Calculated properties

Crystal  Space group  Case  Method  Remark  Local magnetic moment on Co [μ_B]  Local magnetic moment on B [μ_B]
Cu  Fm-3m  Co-B pair (Co on Cu's site and interstitial B), 108-site supercell, 3.06 Å apart, sharing 3 host neighbours, B beside 6 Cu  r2SCAN meta-GGA  a lower filling of the d orbitals may be missing  1.89  0.00